Simulation summary

InGa2AlSbAs3 (space group Cm) / PBEsol (remark: doubtful: it includes the strain energy of another functional's geometry) / alloy formation enthalpy from the Cm parent compounds InGa2AlSb4 and InGa2AlAs4: 4.680 meV per atom